DFT (LDA) gives C4TaTiWZr [Cm] (remark: doubtful: it includes the strain energy of another functional's geometry) a mixing energy relative to ZrTi2WC4 and ZrTa2WC4 in the C2/m structure of -13.62 meV atom⁻¹.